Simulation summary

[PBE0-D3(BJ)] gas-phase reaction MoOI2 → MoOI + I (remark: not checked against measurements): reaction enthalpy at 298 K = 302.3 kJ/mol, entropy change of the reaction at 298 K and 1 bar = 130 J/(mol K)
[binary-encounter-Bethe (BEB) theory on Hartree-Fock orbitals with an ωB97M-V threshold] gaseous CoCl2(PMe3), name: dichloro(trimethylphosphine)cobalt (remark: not checked against measurements; its ionization threshold is unsure; Hartree-Fock's electronic state may differ from DFT's): electron-impact TICS at 70 eV = 20.4 Å², electron-impact TICS at 100 eV = 19.9 Å², electron-impact TICS at 200 eV = 15.9 Å², electron-impact TICS at 500 eV = 9.48 Å², electron-impact TICS at 1000 eV = 5.80 Å²
[r2SCAN ΔSCF] In-Ga-O in the amorphous phase (In:Ga at. ratio 1:2), O atom (neighbours Ga at 1.96 Å (which has 5 O), In at 2.11 Å (6 O), In at 2.11 Å (6 O); 3.52 Å from the defect) at an O vacancy holding one H (charge -1; as H on metal; the missing O was bonded to 2 In and 1 Ga; nearest metals Ga at 1.5 Å, In at 2.0 Å, In at 2.4 Å, Ga at 3.0 Å and Ga at 3.4 Å) (remark: not checked against measurements; a learned potential made the glass; metals trap two of the electrons, and in HSE06 such forms are almost never as stable as charge +1; without the cell's charged background, about 0.2 eV higher per unit of positive charge): ΔEB(O 1s) with respect to the pristine-film O average = -1.14 eV
[r2SCAN meta-GGA] amorphous 1:1:2 indium-gallium-zinc oxide, Zn atom (bonded to 4 O; to 3 O without the defect; 3.69 Å from the defect) at interstitial H (charge -1; as H on metal; nearest metals Zn at 1.7 Å, Zn at 1.8 Å, Ga at 2.2 Å, Zn at 2.9 Å and Zn at 3.1 Å) (remark: such values missed their lab check; a learned potential made the glass; usually not the lowest form at this charge; includes a lasting rearrangement of the glass): nuclear quadrupole coupling constant C_Q of ⁶⁷Zn = -22.0 MHz, quadrupolar asymmetry = 0.34
[ωB97M-V/SMD//B3LYP-D4] first intermediate in the aqueous cleavage of the Si-O bond of Si(OH)3-OTi(OH)3 (a cluster model of a silicate of Ti) by acid hydrolysis with H3O⁺, 3 further explicit waters, etchant at 1 mol/L, associative path; at this point: adduct: Si-O Wiberg bond order (bond to the leaving group) = 0.67, partial charge on the central Si from IAO population analysis = 1.89 e, IAO charge q(O) of the leaving atom = -0.81 e
[one-shot HSE06 on r2SCAN+rVV10 orbitals and geometries] unsupported 6-cation-layer HfO2 (-111) slab cleaved from the monoclinic P21/c phase, bare, doped with 1 Si for Hf per 44 Å² cell, dopants in the middle layers (remark: not checked against measurements): ΔE_sol (reactant α-cristobalite, product m-HfO2) = 2.338 eV per Si
[r2SCAN meta-GGA] rutile SnO2 (space group #136), Sn-site Ag (Ag_Sn), lowest-energy configuration for each charge state (remark: not checked against measurements): trace of the relaxation volume tensor for q = +1, EF at the VBM = -3.0 Å³, charge-state +1 relaxation volume, Fermi level pinned to the conduction band edge = 5.6 Å³, strain derivative of the defect formation energy, dE_f/dε, for biaxial tension in the (001) plane, q = +1, EF at the VBM = 69 meV/%, rate of change of formation energy with axial tensile strain, stress applied along [100] only, charge +1, electron chemical potential at the valence band maximum = 14 meV/%
[r2SCAN meta-GGA] Σ3 (111)[1-10] symmetric tilt grain boundary in fcc Rh, pulled along its normal at 0 K with the lateral lattice held, 12-site bicrystal 2.7 Å across at its narrowest with boundaries 13 Å apart, 450 eV cutoff, strain counted from the clean bicrystal's length: distance between the Rh-Rh neighbours that the load stretches most (at the highest stress) = 3.02 Å, radius of the largest void, to the nearest nucleus (at the highest stress) = 2.0 Å, largest lateral slip between neighbouring atoms (at the highest stress) = 0.0 Å
[a mean-field microkinetic model on rev-vdW-DF2 (worse than guessing on published processes)] thermal ALD of CoSi2 on Si-terminated CoSi2(111) using CoCl2(TMEDA) followed by Si2H6, doses: 10 Pa for 2 s then 100 Pa for 10 s, with 5 s purges, tmeda: tetramethylethylenediamine (remark: this model missed its lab check; growth from the precursor alone may be false; the precursor already loosens a ligand as it lands; the model has no sink for the precursor's carbon, so any that stays limits growth; some by-products' volatility is assumed; saturation is unsure, as dense layers rebuild the surface; the precursor may go on decomposing, so the real window may end far lower; a dose's limit may be the assumed depth at some temperatures): minimum temperature of the ALD window, scanned from 50 to 400 °C = 75 °C
[r2SCAN+rVV10] amorphous Al2O3 surface with an OH density of 7.2 nm⁻², full inhibitor layer of imidazole (bound by imidazole → imidazole*), grafting density 1.8 molecules/nm², 1.11 nm² simulation cell (remark: one more molecule would fit; one patch of a glass that a learned potential made; the slab has a lower form): average nitrogen–aluminum distance for the bonds that attach the adsorbate to the surface = 2.07 Å, mean Bader charge of the largest adsorbed fragment of a molecule = 0.01 e, inhibitor-induced change in the dipole moment of the cell, relative to the uninhibited surface, positive if its positive end points away from the surface = 1.17 e Å
[PBEsol + Landauer transport] Zn at the Σ3 [1-10] symmetric tilt grain boundary with (111) boundary plane in bcc Mo, occupying Mo lattice sites, 1.45 solutes per nm² (remark: the same calculation in r2SCAN missed its lab check on pure metals' clean boundaries; may not be converged): increase in resistance-area product over the clean boundary = 0.035 fΩ m², area-specific resistance = 0.808 fΩ m², average reflection probability R = 50.3 %, Landauer conductance per unit area = 0.6227 ×10¹⁵ S/m²
[HSE06 on r2SCAN+rVV10 geometries] free-standing slab model of the (010) surface of polar orthorhombic Pmn2_1 HfO2 containing 5 cation layers, bare slab, Miller indices for a 3.4 × 5.1 × 3.8 Å cell (remark: this method missed its lab check; the k-mesh can miss a band edge): bulk-based ionization potential (IP) of the surface with higher E_vac = 9.21 eV, ionisation energy from the bulk band edge (face with the lower vacuum level) = 8.50 eV
[PBE0-D3(BJ)/SMD//B3LYP-D4 with no outer waters] aqueous conversion of [Ru(C6H4O2)2(H2O)2]⁻ (octahedral, doublet, ligand bound by 4 phenolic O) to [Ru(C6H4O2)(C6H5O2)(OH)(H2O)2]⁻ (octahedral, doublet, ligand bound by 3 phenolic O, protonated at phenolic O), balanced by liquid water; ligand, in any protonation state: catecholate (remark: not checked against measurements): standard-state Gibbs free energy change (25 °C) = 28.3 kJ/mol
[r2SCAN+rVV10] Si(001)-2×1 with all other surface sites capped by H, band of the symmetric Si-Cl stretch of Cl bonded to Si (mixed with the symmetric Ge-Si stretch of Si bonded to two Cl and two Ge; one mode per cell) at the reacting site after the step SiCl2(g) → SiCl2* (at the two atoms of one dimer (bare Ge and bare Ge)), supercell cross-section 2.4 nm² (remark: not checked against measurements; this method's intensities are noisy on Si and Ge, and weak ones by twofold or more; the product may have lower forms): absolute IR intensity A per cell (E-field perpendicular to the surface) = 87 km/mol
[r2SCAN+rVV10] monoclinic P21/c phase of HfO2 with 1.56% uncompensated vacancies on the O sublattice, coherent with the polar phase's (001) plane at 0% biaxial strain, in its own energetically preferred orientation, Hf32O63 simulation cell: ρ = 10.276 g cm⁻³, effective phonon frequency of the polar modes = 350 cm^-1
[r2SCAN+rVV10] Cr monomer on bare TiN(100) (remark: the program warned about an electronic state): minimum adatom–N distance at the TS of the lowest-barrier hop = 2.54 Å, height above the topmost atom of the clean surface at the saddle point of the lowest-barrier hop = 2.11 Å, net atomic charge from Bader analysis at the saddle of the easiest hop = 0.18 e, adatom local spin magnetic moment, magnitude, by Hirshfeld analysis at the saddle of the minimum-barrier hop = 5.10 μ_B